Within HSE06 on r²SCAN geometries, an O atom (neighbours Ga at 1.90 Å (which has 3 O), Ga at 1.99 Å (6 O), Ga at 2.01 Å (4 O), Ga at 2.24 Å (5 O); 2.77 Å from the defect) at an O vacancy holding one H (charge 0; as H on metal; the missing O was bonded to 3 Ga; nearest metals Ga at 2.0 Å, Ga at 2.1 Å, Ga at 2.1 Å, Ga at 3.0 Å and Ga at 3.2 Å) in amorphous Ga2O3 (remark: a learned potential made the glass; this form is never the stable one in HSE06) is found to have an integrated s spin density within the atom's PAW sphere of 0.007 electrons and a l = 1 projected spin population in the atom's PAW augmentation sphere of 0.057 electrons.
An O atom (neighbours Zn at 1.92 Å (which has 4 O), In at 2.08 Å (5 O), In at 2.26 Å (6 O); 2.75 Å from the defect) at an O vacancy with one H 2.6 Å away (charge 0; as H on metal; the missing O was bonded to 3 In; the metals nearest to the vacant site are In at 2.0 Å, In at 2.1 Å, In at 2.3 Å, Zn at 3.3 Å and Zn at 3.3 Å) in non-crystalline In-Zn oxide of metal composition In:Zn = 5:1 was studied in r2SCAN meta-GGA (remark: a learned potential made the glass; it may ionize in a larger cell; this form is never the stable one in HSE06), where its integrated s spin density within the atom's PAW sphere equals 0.005 electrons and its l = 1 projected spin population in the atom's PAW augmentation sphere equals 0.053 electrons.
An In atom (neighbours O at 2.07, 2.16, 2.23 and 2.24 Å; nearest metal In at 3.17 Å; 1.92 Å from the defect) with the most spin in its sphere at an O vacancy holding one H (charge 0; as H on metal; the missing O was bonded to 2 In and 1 Zn; nearest metals In at 1.9 Å, In at 2.1 Å, Zn at 2.1 Å, Ga at 3.3 Å and Zn at 3.4 Å) in non-crystalline InGaZnO4 formed by cooling at 3 kelvin per picosecond was studied in LAK on r²SCAN geometries (remark: a learned potential made the glass; it may ionize in a larger cell; this form is never the stable one in HSE06), where its integrated s spin density within the atom's PAW sphere equals 0.120 electrons, its l = 1 projected spin population in the atom's PAW augmentation sphere equals 0.057 electrons and its d-orbital spin population in the atom's PAW sphere equals 0.001 electrons.
Within HSE06 on r²SCAN geometries, a Ga atom (neighbours O at 1.82, 1.87, 1.88 and 1.88 Å; nearest metal Ga at 2.87 Å; 2.18 Å from the defect) at an O vacancy holding two H (charge +1; as H2; the missing O was bonded to 2 Ga and 2 Zn; nearest metals Ga at 2.2 Å, Ga at 2.3 Å, Zn at 2.3 Å, Zn at 2.4 Å and Zn at 3.4 Å) in non-crystalline Ga-Zn oxide of metal composition Ga:Zn = 2:1 (remark: a learned potential made the glass; this form is never the stable one in HSE06) is found to have an integrated s spin density within the atom's PAW sphere of 0.001 electrons, a l = 1 projected spin population in the atom's PAW augmentation sphere of 0.003 electrons and a d-orbital spin population in the atom's PAW sphere of 0.003 electrons.